YRhAg (Cmcm)
functional: r²SCAN
magnetic moment per atom: 0.0 μ_B/atom